Computed values

Crystal & Symmetry & System & Method & Result \\
\hline
free-standing 2H-WS2 monolayer with Sn at the W site & - & - & dielectric-dependent range-separated hybrid r²SCAN & highest thermodynamically stable charge state 1 e; stable charge state, min. -2 e \\
monoclinic HfO2 & P21/c & F on O's site next to F on O's site, charge -1, spin 1/2, on the O site with 3 Hf at a mean 2.08 Å and the O site with 3 Hf at a mean 2.08 Å, about C1 symmetry, nucleus: O with 4 Hf at 2.13 to 2.19 Å, 2.18 Å from the atom with the most spin & PBEsol on HSE06 geometries & ¹⁷O hyperfine coupling (Axx + Ayy + Azz)/3 -3.14 MHz; oxygen-17 anisotropic hyperfine constant b, defined by A∥ = a + 2b -5.60 MHz; Voronoi spin population of the atom 0.079 electrons \\